Simulation summary

compound, case, method, remark, result
"amorphous SiO2 of ordinary density, built by bond switching", "reaction Si-O + NH3 → Si-NH2 + H-O of one molecule with one Si-O bond, at one 1.63 Å bond picked for a low transition state, with the attacked Si bonded to 4 O, and the leaving O to 2 Si at an angle of 131° to the bond", transition-state theory on r2SCAN+rVV10, not checked against measurements; the glass is a bond-switching model; no tunnelling or back reaction, "log10 of the pre-exponential factor in s⁻¹ at 900 °C, including the zero-point contribution 12.7"
HN(CH3)2 adsorbed on Mo/Si-terminated tetragonal MoSi2(110), -, r2SCAN+rVV10//rev-vdW-DF2, the same calculation in rev-vdW-DF2 missed its lab check on binding energies, free energy of adsorption with harmonic vibrational contributions at 200 °C and 10 Pa -0.11 eV; free energy of adsorption with harmonic vibrational contributions at 300 °C and 10 Pa 0.15 eV; free energy of adsorption with harmonic vibrational contributions at 400 °C and 10 Pa 0.40 eV